First-principles data

Formula, Space group, Method, Result
langbeinite-type Cs₂Ni₂Mo₃O₁₂, -, r2SCAN+U, gap slope with pressure -36.0 meV/GPa; calculated gap slope with log volume 1.80 eV; calculated least direct gap slope with log volume 1.67 eV; log moment slope with log volume -0.01; hydrostatic bulk modulus 50.0 GPa
Ba₂NiPtO₆, P3̄m1, r2SCAN+U, gap slope with pressure -6.2 meV/GPa; calculated gap slope with log volume 0.53 eV; calculated least direct gap slope with log volume 0.89 eV; hydrostatic bulk modulus 85.9 GPa
Ca₂CuFeO₃Se, P4/nmm, r2SCAN meta-GGA, gap slope with pressure 43.3 meV/GPa; calculated gap slope with log volume -4.43 eV; calculated least direct gap slope with log volume -4.40 eV; log moment slope with log volume 0.17; hydrostatic bulk modulus 102 GPa
GaPOS3, P1, r2SCAN meta-GGA, gap slope with pressure -43.6 meV/GPa; calculated gap slope with log volume 1.14 eV; calculated least direct gap slope with log volume 0.01 eV; hydrostatic bulk modulus 26.1 GPa
Sr₂BiAlTe₅, Cmc2₁, r2SCAN+rVV10, gap slope with pressure -10.8 meV/GPa; calculated gap slope with log volume 0.38 eV; calculated least direct gap slope with log volume 0.74 eV; hydrostatic bulk modulus 35.4 GPa
Sr3Ca5Te8, R-3m, r2SCAN+rVV10, gap slope with pressure -67.7 meV/GPa; calculated gap slope with log volume 2.69 eV; calculated least direct gap slope with log volume 2.69 eV; hydrostatic bulk modulus 39.7 GPa
Al₂CrCl₈, Pca2₁, r2SCAN+U+rVV10, gap slope with pressure -140 meV/GPa; calculated gap slope with log volume 1.55 eV; calculated least direct gap slope with log volume 1.53 eV; log moment slope with log volume 0.02; hydrostatic bulk modulus 11.1 GPa
AuP₂O₆, C2/c, r2SCAN meta-GGA, gap slope with pressure -14.8 meV/GPa; calculated gap slope with log volume 0.33 eV; calculated least direct gap slope with log volume 0.22 eV; log moment slope with log volume 0.03; hydrostatic bulk modulus 22.3 GPa
C₁₈H₃₀CoN₈O₁₀, P1̄, r2SCAN+rVV10, gap slope with pressure -34.8 meV/GPa; calculated gap slope with log volume 0.61 eV; calculated least direct gap slope with log volume 0.57 eV; hydrostatic bulk modulus 17.5 GPa
CaSnTeO₆, P312, r2SCAN meta-GGA, gap slope with pressure 39.0 meV/GPa; calculated gap slope with log volume -3.70 eV; calculated least direct gap slope with log volume -4.71 eV; hydrostatic bulk modulus 94.9 GPa
MgIn₂F₄, C2/c, r2SCAN meta-GGA, gap slope with pressure -147 meV/GPa; calculated gap slope with log volume 3.18 eV; calculated least direct gap slope with log volume 3.93 eV; hydrostatic bulk modulus 21.7 GPa
CsLi(NH2)2, P6222, r2SCAN meta-GGA, gap slope with pressure 176 meV/GPa; calculated gap slope with log volume -3.52 eV; calculated least direct gap slope with log volume -3.71 eV; hydrostatic bulk modulus 20.0 GPa
C₄H₃Cl₄O₄Rb, P1̄, r2SCAN+rVV10, gap slope with pressure -29.8 meV/GPa; calculated gap slope with log volume 0.39 eV; calculated least direct gap slope with log volume 0.09 eV; hydrostatic bulk modulus 13.1 GPa
SrSO3, Pnma, r2SCAN meta-GGA, gap slope with pressure -2.9 meV/GPa; calculated gap slope with log volume 0.18 eV; calculated least direct gap slope with log volume -0.10 eV; hydrostatic bulk modulus 61.6 GPa
CsSb₂F₁₁, P2₁/c, r2SCAN meta-GGA, gap slope with pressure -45.0 meV/GPa; calculated gap slope with log volume 0.45 eV; calculated least direct gap slope with log volume 0.48 eV; hydrostatic bulk modulus 10.0 GPa
Cs₂Li₂TiSe₄, C222, r2SCAN+rVV10, gap slope with pressure -57.1 meV/GPa; calculated gap slope with log volume 1.14 eV; calculated least direct gap slope with log volume 0.81 eV; hydrostatic bulk modulus 19.9 GPa
WMo3Se8, P-6m2, r2SCAN+rVV10, gap slope with pressure -86.6 meV/GPa; calculated gap slope with log volume 3.37 eV; calculated least direct gap slope with log volume -1.23 eV; hydrostatic bulk modulus 39.0 GPa
Na₂S·5H₂O, Cmcm, r2SCAN+rVV10, gap slope with pressure 173 meV/GPa; calculated gap slope with log volume -5.40 eV; calculated least direct gap slope with log volume -5.40 eV; hydrostatic bulk modulus 31.3 GPa
Ba₂SnS₄, Pna2₁, r2SCAN+rVV10, gap slope with pressure 33.4 meV/GPa; calculated gap slope with log volume -1.19 eV; calculated least direct gap slope with log volume -1.19 eV; hydrostatic bulk modulus 35.7 GPa
Ca2GaNbO6, C2/m, r2SCAN meta-GGA, gap slope with pressure 25.0 meV/GPa; calculated gap slope with log volume -4.57 eV; calculated least direct gap slope with log volume -4.57 eV; hydrostatic bulk modulus 182 GPa
Cu3(PO4)2, R3, r2SCAN meta-GGA, gap slope with pressure 10.4 meV/GPa; calculated gap slope with log volume -0.66 eV; calculated least direct gap slope with log volume -1.21 eV; log moment slope with log volume 0.03; hydrostatic bulk modulus 63.7 GPa
NiMnTi₂O₆, R3, r2SCAN+U, gap slope with pressure -16.1 meV/GPa; calculated gap slope with log volume 2.99 eV; calculated least direct gap slope with log volume 3.02 eV; log moment slope with log volume 0.07; hydrostatic bulk modulus 186 GPa
Ba₂Lu₂O₅, Ima2, r2SCAN meta-GGA, gap slope with pressure -7.6 meV/GPa; calculated gap slope with log volume 0.75 eV; calculated least direct gap slope with log volume 0.75 eV; hydrostatic bulk modulus 98.0 GPa
cubic cesium sodium lanthanum bromide, -, r2SCAN+rVV10, gap slope with pressure 117 meV/GPa; calculated gap slope with log volume -2.26 eV; calculated least direct gap slope with log volume -2.26 eV; hydrostatic bulk modulus 19.3 GPa
MnTiSnO₆, P4₂nm, r2SCAN+U, gap slope with pressure 28.2 meV/GPa; calculated gap slope with log volume -6.31 eV; calculated least direct gap slope with log volume -6.31 eV; log moment slope with log volume 0.56; hydrostatic bulk modulus 224 GPa
ZnPt(NH₃)₄(C₂O₄)₂·4H₂O, Immm, r2SCAN+rVV10, gap slope with pressure -150 meV/GPa; calculated gap slope with log volume 4.85 eV; calculated least direct gap slope with log volume 4.84 eV; hydrostatic bulk modulus 32.3 GPa
MgZn₂Te₃, Cc, r2SCAN+rVV10, gap slope with pressure 101 meV/GPa; calculated gap slope with log volume -4.75 eV; calculated least direct gap slope with log volume -4.75 eV; hydrostatic bulk modulus 47.1 GPa
C10H18Cu3N4O16P4, P-1, r2SCAN+rVV10, gap slope with pressure -47.2 meV/GPa; calculated gap slope with log volume 1.81 eV; calculated least direct gap slope with log volume 0.10 eV; log moment slope with log volume 0.02; hydrostatic bulk modulus 38.3 GPa
BaSrZrO4, I4mm, r2SCAN meta-GGA, gap slope with pressure 15.4 meV/GPa; calculated gap slope with log volume -1.87 eV; calculated least direct gap slope with log volume -0.56 eV; hydrostatic bulk modulus 122 GPa
C₁₄H₁₂O₈S₄, P1̄, r2SCAN+rVV10, gap slope with pressure -128 meV/GPa; calculated gap slope with log volume 1.51 eV; calculated least direct gap slope with log volume 1.32 eV; hydrostatic bulk modulus 11.8 GPa
K₇O₂I₃, Cmmm, r2SCAN+rVV10, gap slope with pressure 104 meV/GPa; calculated gap slope with log volume -1.61 eV; calculated least direct gap slope with log volume -1.68 eV; hydrostatic bulk modulus 15.4 GPa
LiHgPaCl₆, P3̄1c, r2SCAN+rVV10, gap slope with pressure -340 meV/GPa; calculated gap slope with log volume 2.03 eV; calculated least direct gap slope with log volume 2.03 eV; hydrostatic bulk modulus 6.0 GPa